| compound | symmetry | system | experiment | theory | absorption edge at α = 10 μm⁻¹ [eV] | 589 nm reflectivity [%] | refractive index n (λ = 589 nm) | imaginary refractive index (589 nm) | refractive index n (λ = 193 nm) | imaginary refractive index (193 nm) |
|---|---|---|---|---|---|---|---|---|---|---|
| aluminum tetraoxycarbide | No. 36 | uniaxial strain ε = +0.5% along [100] | unstrained Al4CO4 (orthorhombic): refractive index = 1.985 (at 589 nm, least principal value) | hybrid DFT (HSE06) | 6.279 | 7.244 | 1.736 | 0.000 | 2.105 | 0.163 |
| Rb₃CoH₆ | No. 225 | (111)-plane biaxial strain: +2.4% | - | TASK | 5.265 | 7.107 | 1.727 | 0.000 | 0.920 | 1.600 |
| chalcopyrite silver aluminum selenide | - | uniaxial strain ε = -0.8% along [110] | unstrained AgAlSe2 (chalcopyrite, I-42d): refractive index = 2.47 | DFT (r2SCAN) | 3.297 | 21.81 | 2.748 | 0.107 | 2.497 | 1.602 |
| Pb₃HgSSe₃ | No. 6 | - | - | hybrid DFT (HSE06) | 2.355 | 30.27 | 3.398 | 0.387 | 1.310 | 1.737 |
| B₆NP₅ | No. 25 | (001)-plane biaxial strain: -1.5% | - | hybrid DFT (HSE06) | 4.446 | 23.25 | 2.862 | 0.003 | 4.179 | 1.266 |
| Cd₄SSeTe₂ | No. 121 | - | - | PBE0 | 2.990 | 23.69 | 2.879 | 0.209 | 2.792 | 2.143 |
| GaAlPAs | No. 25 | - | - | QSGW | 3.403 | 26.77 | 3.145 | 0.000 | 2.145 | 2.903 |
| chalcopyrite cadmium germanium phosphide | No. 122 | ε_biax = +2.4% in the (110) plane, all other strains zero | unstrained CdGeP2 (chalcopyrite, I-42d): refractive index = 3.15 (at 10600 nm) | DD-r2SCANH | 2.221 | 36.61 | 4.041 | 0.293 | 1.681 | 2.570 |